DFT results

formula & system & method & remark & ¹⁷O C_Q magnitude averaged over all sites [MHz] & mean absolute ¹⁷O C_Q of the 77 OM3 sites (M = metal) [MHz] & mean absolute ¹⁷O C_Q of the 25 OM4 sites (M = metal) [MHz] \\
\hline
amorphous In-Ga-Zn oxide (In:Ga:Zn = 1:4:1) & 102 O atoms, defect-free, quenched sample 8 & LAK on r2SCAN geometries & such values missed their lab check; a learned potential made the glass & 4.25 & 4.77 & 2.64 \\